Relaxed structures from a DFT study of Zn substituting for Al at the Σ5 (310)[001] symmetric tilt grain boundary in CsCl-type RhAl

They can include metastable forms and reference structures, such as a clean host or a free molecule. Learned potentials proposed many of the starting structures, and made any amorphous part.

A periodic cell (Al77Rh78Zn), relaxed in r2SCAN with the first 24 atoms held:
156
Lattice="8.9356 0 0 0 9.419 0 0 0 25.4271" pbc="T T T"
Rh 0 4.357 0
Rh 2.979 4.357 0
Rh 5.957 4.357 0
Al 1.489 8.92 0
Al 4.468 8.92 0
Al 7.446 8.92 0
Rh 0 1.324 1.293
Rh 2.979 1.324 1.293
Rh 5.957 1.324 1.293
Al 1.489 6.071 1.302
Al 4.468 6.071 1.302
Al 7.446 6.071 1.302
Al 1.489 3.238 1.938
Al 4.468 3.238 1.938
Al 7.446 3.238 1.938
Al 1.489 3.238 23.49
Al 4.468 3.238 23.49
Al 7.446 3.238 23.49
Rh 0 1.324 24.134
Rh 2.979 1.324 24.134
Rh 5.957 1.324 24.134
Al 1.489 6.071 24.125
Al 4.468 6.071 24.125
Al 7.446 6.071 24.125
Rh 0 7.962 2.078
Rh 2.979 7.962 2.078
Rh 5.957 7.962 2.079
Al 1.489 0.447 3.059
Al 4.468 0.447 3.059
Al 7.446 0.447 3.059
Rh -0.001 5.103 3.059
Rh 2.978 5.103 3.059
Rh 5.957 5.103 3.061
Rh -0.001 2.352 4.023
Rh 2.978 2.352 4.023
Rh 5.957 2.352 4.024
Al 1.489 7.058 3.971
Al 4.468 7.058 3.972
Al 7.445 7.058 3.972
Al 1.488 4.202 4.953
Al 4.466 4.203 4.955
Al 7.446 4.202 4.955
Rh 2.978 8.934 4.956
Rh 5.956 8.934 4.958
Rh 8.934 8.934 4.956
Al 1.488 1.416 5.879
Al 4.466 1.416 5.88
Al 7.446 1.416 5.88
Rh 2.978 6.11 5.861
Rh 5.956 6.11 5.865
Rh 8.935 6.11 5.861
Al 1.488 7.998 6.841
Al 4.466 7.997 6.843
Al 7.446 7.997 6.843
Rh 0.001 3.299 6.856
Rh 2.975 3.299 6.856
Rh 5.956 3.301 6.861
Rh 0.001 0.48 7.759
Rh 2.975 0.48 7.759
Rh 5.956 0.478 7.762
Al 1.488 5.209 7.769
Al 4.462 5.206 7.775
Al 7.449 5.206 7.775
Rh 0 7.065 8.693
Rh 2.975 7.065 8.693
Rh 5.955 7.061 8.696
Al 1.488 2.359 8.778
Al 4.463 2.353 8.751
Al 7.448 2.353 8.752
Rh 2.983 4.311 9.646
Rh 8.928 4.311 9.645
Rh 5.955 4.305 9.663
Al 1.487 8.963 9.663
Al 4.463 8.968 9.663
Al 7.447 8.968 9.663
Rh 2.994 1.424 10.637
Rh 8.915 1.424 10.637
Rh 5.955 1.451 10.643
Al 1.488 6.147 10.782
Al 4.465 6.167 10.769
Al 7.446 6.167 10.769
Al 4.447 3.349 11.409
Al 7.463 3.349 11.409
Rh 2.974 8.071 11.427
Rh 5.954 8.084 11.424
Rh 8.935 8.071 11.427
Zn 1.487 3.329 11.475
Al 1.489 0.496 12.702
Al 4.465 0.501 12.708
Al 7.45 0.5 12.708
Rh 2.998 5.107 12.741
Rh 5.957 5.066 12.713
Rh 8.915 5.107 12.742
Al 1.491 3.353 13.975
Al 4.469 3.352 14.011
Al 7.449 3.352 14.011
Rh 0.002 8.093 14
Rh 2.981 8.093 14
Rh 5.96 8.095 14.001
Al 1.491 6.178 14.656
Al 4.471 6.179 14.652
Al 7.446 6.178 14.652
Rh 0.004 1.456 14.781
Rh 2.98 1.456 14.781
Rh 5.959 1.456 14.786
Rh 0.005 4.307 15.766
Rh 2.976 4.307 15.765
Rh 5.958 4.311 15.768
Al 1.491 8.97 15.765
Al 4.469 8.97 15.765
Al 7.449 8.97 15.766
Al 1.491 2.357 16.672
Al 4.468 2.357 16.677
Al 7.449 2.357 16.677
Rh 0.002 7.065 16.732
Rh 2.98 7.065 16.732
Rh 5.959 7.065 16.731
Rh 0.002 0.482 17.665
Rh 2.979 0.482 17.665
Rh 5.958 0.482 17.665
Al 1.49 5.212 17.659
Al 4.467 5.212 17.657
Al 7.449 5.212 17.657
Rh 0.002 3.304 18.567
Rh 2.979 3.304 18.567
Rh 5.958 3.304 18.567
Al 1.49 7.999 18.585
Al 4.469 7.999 18.585
Al 7.447 7.999 18.585
Al 1.49 1.419 19.549
Al 4.468 1.419 19.549
Al 7.447 1.419 19.549
Rh 0 6.113 19.566
Rh 2.979 6.113 19.566
Rh 5.957 6.113 19.565
Al 1.49 4.205 20.475
Al 4.468 4.204 20.474
Al 7.447 4.204 20.474
Rh 0.001 8.936 20.47
Rh 2.979 8.936 20.47
Rh 5.958 8.936 20.469
Rh 0 2.353 21.402
Rh 2.979 2.353 21.402
Rh 5.957 2.353 21.403
Al 1.49 7.059 21.457
Al 4.468 7.059 21.456
Al 7.446 7.059 21.456
Al 1.489 0.449 22.368
Al 4.468 0.449 22.368
Al 7.446 0.449 22.368
Rh 0 5.104 22.368
Rh 2.979 5.104 22.368
Rh 5.957 5.104 22.367
Rh -0.001 7.963 23.348
Rh 2.978 7.963 23.349
Rh 5.957 7.963 23.348

A periodic cell (Al77Rh78Zn), relaxed in r2SCAN with the first 24 atoms held:
156
Lattice="8.9356 0 0 0 9.419 0 0 0 25.4271" pbc="T T T"
Rh 0 4.357 0
Rh 2.979 4.357 0
Rh 5.957 4.357 0
Al 1.489 8.92 0
Al 4.468 8.92 0
Al 7.446 8.92 0
Rh 0 1.324 1.293
Rh 2.979 1.324 1.293
Rh 5.957 1.324 1.293
Al 1.489 6.071 1.302
Al 4.468 6.071 1.302
Al 7.446 6.071 1.302
Al 1.489 3.238 1.938
Al 4.468 3.238 1.938
Al 7.446 3.238 1.938
Al 1.489 3.238 23.49
Al 4.468 3.238 23.49
Al 7.446 3.238 23.49
Rh 0 1.324 24.134
Rh 2.979 1.324 24.134
Rh 5.957 1.324 24.134
Al 1.489 6.071 24.125
Al 4.468 6.071 24.125
Al 7.446 6.071 24.125
Rh 0 7.963 2.077
Rh 2.978 7.963 2.077
Rh 5.957 7.963 2.078
Al 1.489 0.448 3.057
Al 4.468 0.448 3.058
Al 7.446 0.448 3.058
Rh -0.001 5.105 3.058
Rh 2.978 5.104 3.058
Rh 5.957 5.105 3.059
Rh -0.001 2.354 4.022
Rh 2.978 2.354 4.022
Rh 5.957 2.354 4.023
Al 1.489 7.061 3.969
Al 4.467 7.061 3.969
Al 7.446 7.061 3.969
Al 1.489 4.206 4.95
Al 4.467 4.206 4.951
Al 7.446 4.206 4.951
Rh 2.978 8.937 4.954
Rh 5.956 8.937 4.955
Rh 8.935 8.937 4.954
Al 1.488 1.419 5.876
Al 4.466 1.419 5.877
Al 7.446 1.419 5.877
Rh 2.978 6.114 5.859
Rh 5.956 6.115 5.86
Rh 8.935 6.114 5.859
Al 1.488 8.001 6.839
Al 4.466 8.001 6.839
Al 7.445 8.001 6.839
Rh 2.977 3.307 6.856
Rh 5.956 3.307 6.858
Rh 8.935 3.307 6.856
Rh 0 0.48 7.755
Rh 2.976 0.48 7.755
Rh 5.956 0.483 7.758
Al 1.488 5.215 7.766
Al 4.465 5.215 7.767
Al 7.446 5.215 7.767
Al 1.488 2.359 8.744
Al 4.466 2.36 8.745
Al 7.444 2.36 8.745
Rh 0 7.067 8.692
Rh 2.975 7.067 8.692
Rh 5.955 7.067 8.694
Rh 0 4.318 9.659
Rh 2.976 4.318 9.659
Rh 5.955 4.319 9.659
Al 1.487 8.973 9.671
Al 4.465 8.968 9.658
Al 7.444 8.969 9.658
Rh 2.993 1.459 10.612
Rh 5.954 1.457 10.636
Rh 8.916 1.459 10.612
Al 1.487 6.183 10.782
Al 4.46 6.186 10.777
Al 7.449 6.186 10.777
Al 1.487 3.332 11.411
Al 4.466 3.349 11.412
Al 7.444 3.349 11.412
Rh 2.983 8.092 11.431
Rh 5.955 8.099 11.426
Rh 8.925 8.092 11.431
Al 4.458 0.512 12.715
Al 7.456 0.512 12.715
Zn 1.489 0.585 12.715
Rh 0 5.059 12.716
Rh 2.976 5.059 12.716
Rh 5.956 5.072 12.716
Al 1.49 3.332 14.019
Al 4.469 3.349 14.018
Al 7.447 3.349 14.018
Rh 2.988 8.091 13.995
Rh 5.959 8.098 14
Rh 8.93 8.091 13.995
Al 1.49 6.183 14.648
Al 4.464 6.186 14.653
Al 7.452 6.186 14.653
Rh 2.998 1.458 14.817
Rh 5.959 1.456 14.794
Rh 8.92 1.458 14.818
Rh 0.002 4.317 15.77
Rh 2.978 4.317 15.77
Rh 5.958 4.318 15.77
Al 1.491 8.971 15.757
Al 4.469 8.967 15.77
Al 7.448 8.966 15.77
Al 1.49 2.359 16.685
Al 4.469 2.36 16.684
Al 7.447 2.36 16.684
Rh 0.003 7.068 16.737
Rh 2.978 7.068 16.736
Rh 5.958 7.067 16.735
Rh 0.002 0.48 17.673
Rh 2.978 0.481 17.673
Rh 5.958 0.483 17.67
Al 1.49 5.215 17.663
Al 4.467 5.215 17.662
Al 7.448 5.216 17.662
Rh 0.001 3.307 18.572
Rh 2.979 3.307 18.572
Rh 5.958 3.307 18.57
Al 1.49 8.001 18.588
Al 4.468 8.001 18.588
Al 7.447 8.001 18.588
Al 1.489 1.42 19.552
Al 4.468 1.42 19.551
Al 7.447 1.42 19.552
Rh 0 6.115 19.57
Rh 2.978 6.115 19.57
Rh 5.957 6.115 19.569
Al 1.489 4.206 20.478
Al 4.468 4.206 20.477
Al 7.447 4.206 20.477
Rh 0 8.937 20.474
Rh 2.979 8.937 20.473
Rh 5.957 8.937 20.472
Rh 0 2.354 21.405
Rh 2.978 2.354 21.405
Rh 5.957 2.354 21.404
Al 1.489 7.061 21.459
Al 4.468 7.061 21.458
Al 7.446 7.06 21.458
Al 1.489 0.449 22.37
Al 4.468 0.449 22.369
Al 7.446 0.45 22.369
Rh 0 5.105 22.37
Rh 2.978 5.105 22.37
Rh 5.957 5.105 22.369
Rh -0.001 7.963 23.35
Rh 2.978 7.963 23.35
Rh 5.957 7.963 23.349

A periodic cell (Al77Rh78Zn), relaxed in r2SCAN with the first 24 atoms held:
156
Lattice="8.9356 0 0 0 9.419 0 0 0 25.4271" pbc="T T T"
Rh 0 4.357 0
Rh 2.979 4.357 0
Rh 5.957 4.357 0
Al 1.489 8.92 0
Al 4.468 8.92 0
Al 7.446 8.92 0
Rh 0 1.324 1.293
Rh 2.979 1.324 1.293
Rh 5.957 1.324 1.293
Al 1.489 6.071 1.302
Al 4.468 6.071 1.302
Al 7.446 6.071 1.302
Al 1.489 3.238 1.938
Al 4.468 3.238 1.938
Al 7.446 3.238 1.938
Al 1.489 3.238 23.49
Al 4.468 3.238 23.49
Al 7.446 3.238 23.49
Rh 0 1.324 24.134
Rh 2.979 1.324 24.134
Rh 5.957 1.324 24.134
Al 1.489 6.071 24.125
Al 4.468 6.071 24.125
Al 7.446 6.071 24.125
Rh 0 7.964 2.076
Rh 2.979 7.964 2.076
Rh 5.957 7.964 2.078
Al 1.489 0.451 3.059
Al 4.468 0.45 3.06
Al 7.446 0.451 3.06
Rh -0.001 5.107 3.056
Rh 2.978 5.107 3.056
Rh 5.957 5.107 3.058
Rh 2.978 2.358 4.02
Rh 5.956 2.358 4.022
Rh 8.935 2.358 4.02
Al 1.489 7.065 3.969
Al 4.467 7.066 3.97
Al 7.446 7.065 3.97
Al 1.488 4.211 4.95
Al 4.467 4.212 4.951
Al 7.445 4.212 4.951
Rh 2.978 8.942 4.956
Rh 5.956 8.942 4.959
Rh 8.935 8.942 4.956
Al 1.488 1.427 5.876
Al 4.466 1.427 5.877
Al 7.446 1.427 5.877
Rh 0 6.12 5.854
Rh 2.977 6.12 5.854
Rh 5.956 6.122 5.858
Rh 2.977 3.315 6.85
Rh 8.935 3.315 6.85
Al 1.488 8.008 6.844
Al 4.463 8.007 6.846
Al 7.448 8.007 6.846
Rh 5.956 3.315 6.856
Rh 2.977 0.496 7.758
Rh 5.955 0.495 7.76
Rh 8.934 0.496 7.758
Al 1.488 5.228 7.772
Al 4.466 5.225 7.764
Al 7.444 5.226 7.764
Al 1.487 2.37 8.746
Al 4.464 2.373 8.748
Al 7.447 2.373 8.748
Rh 2.984 7.08 8.687
Rh 5.955 7.075 8.695
Rh 8.926 7.08 8.687
Rh 2.989 4.312 9.641
Rh 8.922 4.312 9.64
Rh 5.955 4.328 9.659
Al 1.486 8.973 9.657
Al 4.466 8.984 9.656
Al 7.443 8.984 9.655
Rh 2.974 1.472 10.639
Rh 5.954 1.467 10.64
Rh 8.934 1.471 10.638
Zn 1.487 6.161 10.809
Al 4.449 6.187 10.781
Al 7.461 6.187 10.781
Al 1.487 3.38 11.401
Al 4.463 3.363 11.41
Al 7.447 3.363 11.41
Rh 2.985 8.13 11.423
Rh 5.954 8.098 11.419
Rh 8.922 8.13 11.424
Al 1.489 0.502 12.713
Al 4.465 0.494 12.706
Al 7.449 0.494 12.706
Rh 5.956 5.073 12.721
Rh 2.991 5.045 12.757
Rh 8.922 5.045 12.757
Al 1.49 3.33 14.014
Al 4.47 3.338 14.015
Al 7.447 3.338 14.015
Rh 0.003 8.076 14.001
Rh 2.979 8.076 14.001
Rh 5.959 8.079 14
Al 1.49 6.167 14.659
Al 4.469 6.168 14.661
Al 7.446 6.168 14.661
Rh 0.001 1.44 14.79
Rh 2.981 1.44 14.789
Rh 5.959 1.443 14.786
Rh 0.001 4.298 15.775
Rh 2.978 4.298 15.774
Rh 5.958 4.3 15.773
Al 1.491 8.956 15.766
Al 4.469 8.956 15.766
Al 7.448 8.956 15.765
Al 1.49 2.346 16.681
Al 4.469 2.346 16.68
Al 7.447 2.346 16.681
Rh 0.001 7.056 16.737
Rh 2.98 7.056 16.737
Rh 5.958 7.055 16.735
Rh 0 0.473 17.668
Rh 2.979 0.473 17.668
Rh 5.957 0.473 17.666
Al 1.49 5.204 17.663
Al 4.468 5.204 17.663
Al 7.447 5.204 17.663
Rh 0 3.297 18.57
Rh 2.979 3.297 18.57
Rh 5.958 3.297 18.57
Al 1.49 7.992 18.589
Al 4.468 7.992 18.588
Al 7.447 7.992 18.588
Al 1.489 1.413 19.551
Al 4.468 1.413 19.551
Al 7.446 1.413 19.551
Rh 0 6.107 19.569
Rh 2.978 6.107 19.569
Rh 5.957 6.107 19.569
Al 1.489 4.199 20.477
Al 4.468 4.199 20.477
Al 7.446 4.199 20.477
Rh 0 8.931 20.472
Rh 2.979 8.931 20.472
Rh 5.957 8.931 20.471
Rh -0.001 2.349 21.404
Rh 2.978 2.349 21.404
Rh 5.957 2.349 21.404
Al 1.489 7.056 21.458
Al 4.468 7.056 21.458
Al 7.446 7.056 21.458
Al 1.489 0.447 22.37
Al 4.468 0.447 22.37
Al 7.446 0.447 22.37
Rh 0 5.102 22.37
Rh 2.978 5.102 22.37
Rh 5.957 5.102 22.369
Rh -0.001 7.962 23.349
Rh 2.978 7.961 23.349
Rh 5.957 7.962 23.349

A periodic cell (Al77Rh78Zn), relaxed in r2SCAN with the first 24 atoms held:
156
Lattice="8.9356 0 0 0 9.419 0 0 0 25.4271" pbc="T T T"
Rh 0 4.357 0
Rh 2.979 4.357 0
Rh 5.957 4.357 0
Al 1.489 8.92 0
Al 4.468 8.92 0
Al 7.446 8.92 0
Rh 0 1.324 1.293
Rh 2.979 1.324 1.293
Rh 5.957 1.324 1.293
Al 1.489 6.071 1.302
Al 4.468 6.071 1.302
Al 7.446 6.071 1.302
Al 1.489 3.238 1.938
Al 4.468 3.238 1.938
Al 7.446 3.238 1.938
Al 1.489 3.238 23.49
Al 4.468 3.238 23.49
Al 7.446 3.238 23.49
Rh 0 1.324 24.134
Rh 2.979 1.324 24.134
Rh 5.957 1.324 24.134
Al 1.489 6.071 24.125
Al 4.468 6.071 24.125
Al 7.446 6.071 24.125
Rh -0.001 7.963 2.074
Rh 2.979 7.963 2.074
Rh 5.957 7.963 2.076
Al 1.489 0.449 3.058
Al 4.468 0.449 3.059
Al 7.446 0.449 3.059
Rh -0.001 5.105 3.055
Rh 2.978 5.105 3.055
Rh 5.957 5.105 3.058
Rh -0.001 2.356 4.021
Rh 2.978 2.356 4.021
Rh 5.957 2.356 4.024
Al 1.489 7.063 3.967
Al 4.467 7.062 3.968
Al 7.446 7.062 3.968
Rh 0 8.937 4.949
Rh 2.977 8.937 4.949
Al 1.489 4.208 4.95
Al 4.466 4.208 4.953
Al 7.446 4.208 4.953
Rh 5.956 8.939 4.955
Al 1.488 1.422 5.876
Al 4.466 1.421 5.879
Al 7.446 1.421 5.879
Rh 0 6.117 5.851
Rh 2.977 6.117 5.851
Rh 5.956 6.117 5.857
Al 4.465 8.002 6.84
Al 7.446 8.002 6.84
Rh 0 3.314 6.855
Rh 2.977 3.314 6.855
Rh 5.956 3.311 6.859
Al 1.488 8.007 6.85
Rh 2.993 0.495 7.737
Rh 8.918 0.495 7.737
Rh 5.956 0.484 7.76
Al 1.488 5.218 7.764
Al 4.464 5.22 7.766
Al 7.447 5.22 7.766
Al 4.463 2.357 8.747
Al 7.447 2.357 8.747
Rh 2.987 7.053 8.687
Rh 5.955 7.068 8.693
Rh 8.924 7.053 8.687
Al 1.487 2.343 8.75
Zn 1.487 8.991 9.623
Rh 0 4.311 9.656
Rh 2.975 4.311 9.657
Rh 5.955 4.315 9.658
Al 4.453 8.97 9.656
Al 7.457 8.97 9.656
Rh 5.954 1.451 10.634
Rh 2.986 1.463 10.655
Rh 8.923 1.463 10.656
Al 1.487 6.19 10.764
Al 4.462 6.182 10.774
Al 7.448 6.182 10.774
Al 4.463 3.344 11.408
Al 7.446 3.344 11.408
Al 1.487 3.35 11.409
Rh 2.978 8.093 11.432
Rh 5.954 8.094 11.421
Rh 8.93 8.093 11.432
Al 1.489 0.496 12.709
Al 4.468 0.497 12.709
Al 7.445 0.497 12.71
Rh 2.977 5.065 12.716
Rh 5.956 5.058 12.713
Rh 8.934 5.065 12.716
Al 1.49 3.345 14.014
Al 4.467 3.345 14.014
Al 7.448 3.345 14.014
Rh 2.986 8.085 14.003
Rh 5.959 8.087 14.002
Rh 8.932 8.085 14.003
Al 1.49 6.176 14.653
Al 4.47 6.173 14.654
Al 7.446 6.173 14.654
Rh 0.001 1.45 14.789
Rh 2.981 1.45 14.789
Rh 5.959 1.451 14.788
Rh 0.001 4.309 15.77
Rh 2.979 4.309 15.77
Rh 5.958 4.308 15.77
Al 1.491 8.963 15.765
Al 4.47 8.965 15.768
Al 7.447 8.965 15.768
Al 1.49 2.353 16.68
Al 4.468 2.354 16.68
Al 7.447 2.354 16.68
Rh 0.001 7.062 16.735
Rh 2.979 7.062 16.735
Rh 5.958 7.062 16.735
Rh 0.001 0.478 17.667
Rh 2.979 0.478 17.667
Rh 5.957 0.479 17.667
Al 1.49 5.21 17.662
Al 4.468 5.21 17.662
Al 7.447 5.21 17.662
Rh 0.001 3.302 18.57
Rh 2.979 3.302 18.57
Rh 5.958 3.302 18.57
Al 1.49 7.997 18.587
Al 4.468 7.997 18.588
Al 7.447 7.997 18.587
Al 1.489 1.417 19.551
Al 4.468 1.417 19.551
Al 7.447 1.417 19.551
Rh 0 6.111 19.569
Rh 2.978 6.111 19.569
Rh 5.957 6.111 19.568
Al 1.489 4.203 20.477
Al 4.468 4.203 20.477
Al 7.446 4.203 20.477
Rh 0 8.935 20.471
Rh 2.978 8.934 20.471
Rh 5.957 8.934 20.471
Rh 0 2.352 21.404
Rh 2.978 2.352 21.404
Rh 5.957 2.352 21.404
Al 1.489 7.058 21.458
Al 4.468 7.058 21.458
Al 7.446 7.058 21.458
Al 1.489 0.448 22.369
Al 4.468 0.448 22.369
Al 7.446 0.448 22.369
Rh 0 5.104 22.369
Rh 2.978 5.104 22.369
Rh 5.957 5.104 22.369
Rh -0.001 7.962 23.349
Rh 2.978 7.962 23.349
Rh 5.956 7.962 23.349

A slab (Al77Rh78Zn), relaxed in r2SCAN with the first 24 atoms held:
156
Lattice="8.9356 0 0 0 9.419 0 0 0 38.47" pbc="T T F"
Al 1.491 3.22 15.878
Al 4.47 3.22 15.878
Al 7.448 3.22 15.878
Rh 0.002 1.298 16.538
Rh 2.98 1.298 16.538
Rh 5.959 1.298 16.538
Al 1.491 6.065 16.52
Al 4.47 6.065 16.52
Al 7.448 6.065 16.52
Rh 0.002 4.334 17.822
Rh 2.98 4.334 17.822
Rh 5.959 4.334 17.822
Al 1.491 8.882 17.813
Al 4.47 8.882 17.813
Al 7.448 8.882 17.813
Rh 0.002 1.294 19.109
Rh 2.98 1.294 19.109
Rh 5.959 1.294 19.109
Al 1.491 6.041 19.126
Al 4.47 6.041 19.126
Al 7.448 6.041 19.126
Al 1.491 3.213 19.758
Al 4.47 3.213 19.758
Al 7.448 3.213 19.758
Zn 7.448 3.217 6.394
Al 1.464 3.188 6.513
Al 4.497 3.188 6.513
Rh 2.98 1.386 7.337
Rh 0.005 1.36 7.354
Rh 5.954 1.36 7.354
Al 1.487 8.908 8.124
Al 4.472 8.908 8.125
Al 7.448 8.896 8.139
Rh 0.005 4.24 8.222
Rh 2.98 4.238 8.191
Rh 5.955 4.24 8.221
Al 1.488 2.376 9.12
Al 4.472 2.376 9.12
Al 7.448 2.382 9.096
Rh 0.001 7.113 9.136
Rh 2.979 7.116 9.131
Rh 5.957 7.112 9.136
Al 1.489 5.224 9.973
Al 4.471 5.224 9.973
Al 7.448 5.227 9.988
Rh 0 0.485 10.099
Rh 2.98 0.487 10.092
Rh 5.959 0.485 10.099
Al 1.491 7.984 10.947
Al 4.468 7.984 10.947
Rh 0 3.309 11.015
Rh 2.981 3.313 11.009
Rh 5.961 3.309 11.015
Al 7.448 7.983 10.95
Al 1.491 1.416 11.942
Al 4.469 1.416 11.942
Al 7.448 1.416 11.942
Rh 0.002 6.099 11.978
Rh 2.98 6.098 11.972
Rh 5.958 6.099 11.978
Al 1.491 4.205 12.87
Al 4.47 4.205 12.87
Al 7.448 4.205 12.873
Rh 0.002 8.923 12.865
Rh 2.98 8.923 12.864
Rh 5.958 8.923 12.864
Rh 0.002 2.346 13.822
Rh 2.98 2.345 13.821
Rh 5.958 2.346 13.822
Al 1.492 7.048 13.833
Al 4.468 7.048 13.833
Al 7.448 7.048 13.834
Al 1.491 0.437 14.752
Al 4.47 0.437 14.752
Al 7.448 0.437 14.751
Rh 0.002 5.091 14.783
Rh 2.98 5.091 14.781
Rh 5.958 5.091 14.782
Rh 0.002 7.951 15.736
Rh 2.981 7.951 15.738
Rh 5.959 7.951 15.736
Rh 0.001 7.935 19.903
Rh 2.979 7.935 19.902
Rh 5.958 7.935 19.903
Al 1.49 0.422 20.874
Al 4.469 0.422 20.874
Al 7.447 0.422 20.874
Rh 0.001 5.08 20.887
Rh 2.98 5.08 20.886
Rh 5.958 5.08 20.887
Rh 0.001 2.325 21.838
Rh 2.979 2.324 21.837
Rh 5.958 2.324 21.838
Al 1.49 7.03 21.794
Al 4.469 7.03 21.795
Al 7.447 7.03 21.795
Al 1.49 4.177 22.772
Al 4.469 4.177 22.772
Al 7.447 4.177 22.772
Rh 0.001 8.912 22.781
Rh 2.979 8.911 22.781
Rh 5.958 8.912 22.781
Al 1.49 1.393 23.69
Al 4.468 1.393 23.69
Al 7.447 1.393 23.69
Rh 0.001 6.088 23.698
Rh 2.979 6.088 23.698
Rh 5.958 6.088 23.698
Al 1.49 7.98 24.649
Al 4.468 7.98 24.649
Al 7.447 7.98 24.649
Rh 0.001 3.265 24.662
Rh 2.979 3.265 24.662
Rh 5.958 3.265 24.662
Rh 0 0.463 25.595
Rh 2.979 0.463 25.595
Rh 5.957 0.463 25.595
Al 1.49 5.156 25.598
Al 4.468 5.156 25.598
Al 7.447 5.156 25.598
Rh 0 7.053 26.518
Rh 2.978 7.053 26.518
Rh 5.957 7.053 26.518
Al 1.489 2.334 26.576
Al 4.468 2.334 26.576
Al 7.446 2.334 26.576
Rh 0 4.208 27.451
Rh 2.979 4.208 27.451
Rh 5.957 4.208 27.451
Al 1.489 8.973 27.481
Al 4.468 8.974 27.48
Al 7.446 8.973 27.481
Al 1.489 6.108 28.41
Al 4.467 6.108 28.41
Al 7.446 6.108 28.41
Rh 0 1.453 28.512
Rh 2.979 1.453 28.512
Rh 5.957 1.453 28.512
Rh 0 8.023 29.274
Rh 2.978 8.024 29.274
Rh 5.957 8.024 29.274
Al 1.489 3.333 29.483
Al 4.467 3.333 29.483
Al 7.446 3.333 29.483
Rh 2.978 5.226 30.192
Rh 5.956 5.226 30.193
Rh 8.935 5.226 30.193
Al 1.489 0.417 30.343
Al 4.468 0.417 30.343
Al 7.446 0.417 30.343
Al 1.488 6.966 31.217
Al 4.467 6.966 31.217
Al 7.446 6.966 31.217
Rh 0 8.771 31.981
Rh 2.978 8.772 31.981
Rh 5.957 8.772 31.981
